Calculated properties

low-density amorphous InGaZnO4 (5.53 g/cm³), O atom (bonded to 2 In and 2 Ga; 3.18 Å from the defect) at an O vacancy holding one H (charge -1; as H on metal; the missing O was bonded to 2 In and 1 Zn; nearest metals In at 2.0 Å, In at 2.1 Å, Zn at 2.7 Å, Zn at 3.5 Å and In at 3.6 Å)
functional: DFT-r2SCAN
remark: such values missed their lab check; a learned potential made the glass; it may ionize in a larger cell; metals trap two of the electrons, and in HSE06 such forms are almost never as stable as charge +1
C_Q(¹⁷O): 1.76 MHz
quadrupole asymmetry parameter η: 0.06